According to r²SCAN+D3(BJ), W2SSe3 [P3m1, No. 156] has a theoretical band gap of 1.05 eV.
According to PBE0@PBE, Si3Ge3N8 [Pm, No. 6] ((001) in-plane biaxial strain of -0.75%) has a theoretical band gap of 5.63 eV.
According to HSE06+D3(BJ), CdZnSn2O6 [R3, No. 146] has a theoretical band gap of 2.76 eV.
According to DFT-PBE, kieserite-type MgH2SeO5 ([010] axis strained uniaxially by +3%) has a theoretical band gap of 3.38 eV.
At the DFT-r2SCAN level, cubic lead zirconate shows a theoretical band gap of 2.82 eV.
At the r²SCAN+D3(BJ) level, Cu2In3 [C2/m, No. 12] shows a theoretical band gap of 0.00 eV.
According to DFT-PBE, In3AlSb3As [Pm, No. 6] ([010] axis strained uniaxially by +2.4%) has a theoretical band gap of 0.00 eV.
According to HSE06@PBE, a sheet of Ga2SeS (biaxially strained in plane by +4%) has a theoretical band gap of 1.96 eV.
According to HSE06+D3(BJ), a sheet of Bi2Sb2SeTe5 has a theoretical band gap of 1.04 eV.
According to HSE06@PBE, K2Li3GaO4 [P21/c, No. 14] ((001) in-plane biaxial strain of +1.6%) has a theoretical band gap of 4.97 eV.
At the DFT-r2SCAN level, Zr2S3Te [P3m1, No. 156] ((0001) in-plane biaxial strain of -1.5%) shows a theoretical band gap of 0.00 eV.
According to MS2, Cd2STe [P3m1, No. 156] ([11-20] axis strained uniaxially by +1%) has a theoretical band gap of 0.36 eV.
At the BLYP level, Sn3SiO8 [Cmmm, No. 65] (under biaxial strain of +3% in the (100) plane, other dimensions fixed) shows a theoretical band gap of 0.52 eV.
According to DFT-HSE06, LaYAl2O6 [I-42m, No. 121] ([001] axis strained uniaxially by -3%) has a theoretical band gap of 5.40 eV.
At the HSE06@PBE level, silica [I4/mmm, No. 139] shows a theoretical band gap of 7.19 eV. As measured, SiO2 (phase not stated) has a band gap of 9.0 eV (indirect).
At the LAK level, WMoGe2Si2 [P4mm, No. 99] shows a theoretical band gap of 0.00 eV.
At the HSEsol level, Y2ScAsN4 [Pmm2, No. 25] (pressurized to 8 GPa) shows a theoretical band gap of 0.00 eV.
According to DFT-r2SCAN, In4P3Sb [R3m, No. 160] has a theoretical band gap of 0.00 eV.
According to HSE06@PBE, Al2InN3 [Cmc21, No. 36] has a theoretical band gap of 3.31 eV.
According to PBEsol+D3(BJ), AuBiSe2 [P3m1] has a theoretical band gap of 0.00 eV.
At the DFT (LDA) level, InBN2 [P3m1, No. 156] shows a theoretical band gap of 0.90 eV.
At the PBE0@PBE level, Rb2GeS3 [C2/m, No. 12] ((100) in-plane biaxial strain of -1%) shows a theoretical band gap of 4.04 eV.
According to rev-vdW-DF2, Ag2Ga2SSe3 [P3m1, No. 156] (with the lattice vectors of In2Ga2SSe3) has a theoretical band gap of 0.00 eV.
According to PBE+U, HfTi3Se8 [Cm, No. 8] has a theoretical band gap of 0.00 eV.